Computed values

1. SrRuFeO6 (space group P312), (11-20) facet, 10.1-Å-thick slab: r2SCAN+rVV10 ionization potential 5.97 eV
2. Fe5Al4Si (space group P4/mmm), (101) facet, 5.5-Å-thick slab: LDA+SOC net moment 0.62 μB per atom
3. CrV2WN4 (space group P-6m2), neutral W on the Cr site, 32-atom simulation cell: PBEsol+DMFT largest lasting moment of a d shell in the paramagnet 0.573 μB, largest instantaneous moment of a d shell 1.988 μB
4. LiRhGa2 (space group Fm-3m), neutral Li on the Rh site, 64-atom cell, chemical potentials of the pure elements: r2SCAN+rVV10+SOC (remark: doubtful) defect formation energy 1.43 eV
5. FeTeSe (space group P2/m), neutral Se monovacancy, 24-atom simulation cell: r2SCAN+rVV10 (remark: doubtful: the moment doesn't fit the electron count, so bands are partly filled on this k-mesh) net spin moment of the cell 5.665 μB, largest spin moment on one atom 2.509 μB
6. GaAlAsSb (space group P3m1), neutral Ga-on-Sb antisite (next to 4 Ga), 36-atom cell, from the pure elements: DFT (r2SCAN) (remark: doubtful) defect formation energy 1.14 eV
7. CrPdP (space group P-62m), (10-10) facet, 10.9-Å-thick slab: hybrid DFT (HSE06) theoretical band gap 0.00 eV
8. Ta5Pt3 (space group Cmmm): MACE-MPA-0 (machine-learned potential) volume 16.8 Å³ per atom
9. Nb4Cr4CN3 (space group Amm2), neutral Cr on the Nb site (next to 5 N), 24-atom cell, chemical potentials of the pure elements: DFT (PBEsol) defect formation energy 1.89 eV
10. Ca2W2N5 (space group C2/m), (110) facet, 14.0-Å-thick slab: DFT (r2SCAN) electron affinity 1.63 eV
11. 2H-cadmium diiodide, two-dimensional structure, 1-layer slab: DFT-LDA electron affinity 3.88 eV
12. InAl3PAs3 (space group Pmm2), Ga substituting for Al (site 3 of 3), 1 in 12: AM05 theoretical widest gap near the Fermi level 1.259 eV, theoretical gap between filled and empty levels 1.259 eV
13. CdGa4Bi4S (space group R3m), (010) surface, 4.4 Å film: hybrid DFT (HSE06) theoretical smallest direct gap 1.777 eV
14. Ga2SbAs (space group Cmmm): DFT (r2SCAN) density 5.138 g/cm³, mean distance to the nearest neighbour 2.513 Å, lattice constant a 9.964 Å, lattice constant b 10.43 Å, lattice constant c 4.180 Å, mean distance from As to its 4 nearest neighbours 2.482 Å
15. BaAuP (space group P63/mmc): DFT (PBEsol) density of states within about 0.4 eV of the Fermi level 0.193 states/eV per atom
16. Mg3ZnO4 (space group Cm), (010) facet, 8.2-Å-thick slab: HISS electron affinity 2.15 eV